DFT results

With ωB97M-V//ωB97X-D3(BJ), we obtain for gaseous ClF5 (name: chlorine pentafluoride) a F 2p character of the added electron's orbital in the geometry-optimised anion of 62 %, a Cl 3p character of the added electron's orbital in the geometry-optimised anion of 29 %, a Cl 3s character of the added electron's orbital in the geometry-optimised anion of 7 % and a root-mean-square (RMS) radius of the orbital occupied by the extra electron in the geometry-optimized anion of 1.6 Å.